First-principles data

With PBEsol on HSE06 geometries, we obtain for an O vacancy (charge +2; 5.4 Å into the amorphous SiO2 from the interface at the C face (000-1) of 4H-SiC; nearest its centre are Si at 2.5 Å, O at 2.5 Å and O at 2.5 Å) in a stack of nitrogen-containing SiO2 on the ±(0001) surfaces of 4H-SiC (remark: atoms' shifts narrowly missed their lab check; one small model of the interface; not converged with the cell's size) a defect-induced initial-state O 1s CLS of a single atom at 2.8 Å from the centre of the defect of 0.61 eV, a defect-induced initial-state O 1s CLS of a single atom at 3.0 Å from the centre of the defect of 1.05 eV, a defect-induced initial-state Si 2p CLS of a single atom at 3.5 Å from the centre of the defect of 0.65 eV, a defect-induced O 1s BE shift without final-state effects (mean of 2 atoms 3.8 Å from the defect center) of 0.40 eV, a defect-induced initial-state Si 2p CLS of a single atom at 3.8 Å from the centre of the defect of 0.41 eV and a defect-induced initial-state Si 2p CLS of a single atom at 4.0 Å from the centre of the defect of 0.76 eV.